Computed values

amorphous In-Ga-Zn oxide (In:Ga:Zn = 1:1:2), O atom (bonded to 1 Ga and 2 Zn; to 1 In, 1 Ga and 2 Zn without the defect; 3.54 Å from the defect) at an O vacancy (charge +2; the missing O was bonded to 3 In and 1 Zn; nearest metals In at 2.1 Å, In at 2.2 Å, Zn at 2.4 Å, In at 2.8 Å and Zn at 3.5 Å); LAK on r2SCAN geometries (remark: such values missed their lab check; a learned potential made the glass; includes a lasting rearrangement of the glass); quadrupole coupling C_Q of ¹⁷O 4.25 MHz
amorphous phase of InGaZnO4 (270 K/ps quench), O atom (bonded to 2 In and 1 Zn; to 2 In and 2 Zn without the defect; 2.90 Å from the defect) at an O vacancy (charge +2; the missing O was bonded to 1 In, 1 Ga and 1 Zn; nearest metals Zn at 1.7 Å, In at 2.1 Å, Ga at 2.9 Å, Zn at 3.2 Å and Zn at 3.5 Å); LAK on r2SCAN geometries (remark: such values missed their lab check; a learned potential made the glass; includes a lasting rearrangement of the glass); quadrupole coupling C_Q of ¹⁷O 4.87 MHz